Simulation summary

formula & symmetry & case & theory & remark & result \\
\hline
gaseous HfCl(NMe2)⁺ & - & doublet, cation of: chloro(dimethylamido)hafnium & ωB97X-D3(BJ) & - & Hf-Cl distance 2.263 Å; Hf-N distance 1.930 Å; Cl-Hf-N angle 110 degrees \\
VSi2 & P6222 & H trapped at a vacancy of V & r2SCAN+rVV10 on rescaled r2SCAN geometries & not checked against measurements & log10 of the vacancies per host atom needed to trap half of the H (100 °C) -7.5; log10 of the vacancies per host atom needed to trap half of the H (400 °C) -4.6; log10 of the vacancies per host atom needed to trap half of the H (800 °C) -3.2 \\
monoclinic HfO2 & - & interstitial C atom, μ_tot(q = -3) = 1 μB, μ_tot(q = -4) = 0 μB, q = -4 in a metastable atomic configuration & r2SCAN & one charge is never the lowest (negative U); the same atoms are lower as another defect; such energies were too low in their lab check & vertical photoionization energy (electron release from charge -4) 2.34 eV \\
amorphous phase of In-Ga-Zn-O with 2:1:2 cation stoichiometry & - & metal with the most spin at an O vacancy (charge +1) & HSE06 on r2SCAN geometries & not checked against measurements; a learned potential made the glass; this method's Ga and In couplings were 30 to 70% too small in two measured radicals; the isotropic part lacks core polarization; such forms are almost never the stable ones; some sites may ionize in a larger cell; some sites aren't minima in HSE06 & isotropic ⁶⁹Ga hyperfine coupling (mean over 12 sites where that is Ga) 1495 MHz; isotropic ⁶⁹Ga hyperfine coupling (lowest of 12 sites where that is Ga) 618 MHz; isotropic ⁶⁹Ga hyperfine coupling (highest of 12 sites where that is Ga) 2798 MHz; scatter (1σ) of the isotropic ⁶⁹Ga hyperfine coupling (over 12 sites where that is Ga) 748 MHz \\
SiH3CH2CHCH2(ads) → CH2CHCH2(ads) + SiH3(ads) on mixed-terminated (Co/Si) CoSi(100) & - & - & harmonic transition-state theory on RPBE//rev-vdW-DF2 & it probably has a faster way to split & log10 of the forward rate constant in s⁻¹ (200 °C) 2.9; log10 of the forward rate constant in s⁻¹ (300 °C) 4.8; log10 of the forward rate constant in s⁻¹ (400 °C) 6.1; log10 of the backward rate constant in s⁻¹ (300 °C, per site at unit coverages) 4.1; log10 of the reaction probability per collision from the gas (300 °C) -5.3 \\
isolated neutral P–Cr atom pair & - & collision: head-on, energy: CM frame, electronic state: lowest found & scalar-relativistic ωB97M-V & not checked against measurements & distance of closest approach (at 1000 eV) 0.4538 Å; distance of closest approach (at 3000 eV) 0.2985 Å \\
Ir4Si5 & P21/m & r2SCAN-optimized geometry with lattice parameters b < a < c & r2SCAN+SOC + Boltzmann transport with a constant mean free path & the same calculation in r2SCAN missed its lab check; so anisotropic that a polycrystal's value can lie far from the mean & ordinary weak-field Hall coefficient at 295 K (negative if electron-like) (averaged over directions) -4.49 ×10⁻¹⁰ m³/C \\
near-interface Ga dangling bond with three N back-bonds at Al2SiO5/GaN(0001) & - & 0.9 Å into the GaN from interface 1, the Ga face, (0001), of GaN against Al2SiO5, total charge 0, reaction: Ga• + H2 → Ga-H + H & r2SCAN & one path at one site in one model; the end was held apart, and is no minimum; the released atom ends up bonded, not free; not checked against measurements & reverse barrier 0.19 eV; reaction energy (final less initial state) 0.43 eV \\
gas-phase dissociation Zr(NMe2)2(OH)⁺ → Zr(NMe2)(OH)⁺ + NMe2 & - & - & ωB97M-V//ωB97X-D3(BJ) & not checked against measurements & dissociation energy at 0 K 4.08 eV \\
low-density amorphous structure of InGaZnO4 at 4.75 grams per cubic centimetre & - & In atom (bonded to 5 O; 3.33 Å from the defect) at interstitial H (charge +1; as a hydroxyl; nearest metals Zn at 2.4 Å, Ga at 2.5 Å, Ga at 2.6 Å, In at 2.8 Å and In at 3.0 Å) & r2SCAN & not checked against measurements; a learned potential made the glass; includes a lasting rearrangement of the glass; without the cell's charged background, about 0.2 eV higher per unit of positive charge; with the core hole its sign may differ & initial-state In 1s binding-energy shift (relative to its element's mean in the defect-free film) 0.01 eV; initial-state In 1s binding-energy shift (relative to the same atom without the defect) 0.19 eV \\
reaction of Pt(CH2CHCH2)2 with SiH4 to form Pt(CH2CHCH2)(SiH3) and CH3CHCH2 in the gas phase & - & - & ωB97M-V//ωB97X-D3(BJ) & not checked against measurements & reaction enthalpy at 298 K 56.5 kJ/mol; Gibbs energy of reaction at 100 °C and 1 bar 29.0 kJ/mol; Gibbs energy of reaction at 200 °C and 1 bar 22.3 kJ/mol; Gibbs energy of reaction at 300 °C and 1 bar 15.8 kJ/mol; Gibbs energy of reaction at 400 °C and 1 bar 9.4 kJ/mol \\
splitting of TaO(OH)2-OTaO(OH)2 (Ta2O5 model cluster) at the Ta–O bond by H2O2 (its O–O bond remaining unbroken) under aqueous conditions & - & 3 additional explicit H₂O, etchant at 1 mol L⁻¹, path starting with binding of the new group at the metal center & ωB97M-V/C-PCM//B3LYP-D4 & this method missed its lab check; includes the metal's uptake of water; the metal may hold too few waters; forms with a further bridge, which can be much lower, were left out & Gibbs energy of the fourth transition state relative to the separated reactants (2 H transfers, 25 °C) -92.0 kJ/mol; Gibbs energy of the fourth intermediate relative to the separated reactants (with the bond whole and a new group other than water on the metal, 25 °C) -139.8 kJ/mol; Gibbs energy of the fifth transition state relative to the separated reactants (Ta-O breaks, 25 °C) -84.1 kJ/mol; Gibbs energy of the product complex relative to the separated reactants (25 °C) -84.6 kJ/mol \\
bond scission of adsorbed Ti(C2H5)Cl3 that gives TiCl3* and C2H5* on the Al-terminated (110) surface of Al3Ti & - & - & RPBE//rev-vdW-DF2 & this method puts whole depositions too far uphill & reaction energy (each species adsorbed separately) 0.04 eV \\
bare Mo(110) & - & reaction Mo(CO)6 → Mo(CO)5* + CO* at a full inhibitor layer of (dimethylamino)trimethylsilane (bound by SiMe3(NMe2) → SiC5H14N* + ½ H2; 2.0 per nm²), less one molecule per cell,, 1.54 nm² cell & r2SCAN+rVV10 & not checked against measurements; from a constrained structure, not a true saddle & transition-state energy (relative to the separated reactants) -5.93 eV; shift of the transition-state energy by the inhibitor (inhibited less uninhibited surface, each at its best site) -0.62 eV \\
the gas-phase ligand exchange Co(CH2CHCH2)(CO)3 + AlH3 → CoH(CO)3 + AlH2(CH2CHCH2) & - & - & PBE0-D3(BJ)//ωB97X-D3(BJ) & not checked against measurements; the saddle lies below the separated products & activation enthalpy at 298 K (from separated reactants, singlet path) 36.1 kJ/mol \\
SiC & P63mc & interstitial Ni at the C core of the basal 30° Shockley partial, 4H polytype, Burgers vector 1/3⟨1-100⟩, line along ⟨11-20⟩, glide plane (0001), core structure: glide set, with its core atoms paired along the line, one defect per 12.3 Å of line & r2SCAN & - & distance from Ni to its nearest atom (in the bulk, charge 0) 1.98 Å; Löwdin charge of Ni (in the bulk, charge 0) 0.68 e; relaxation volume (in the bulk, charge 0) 8.6 Å³ \\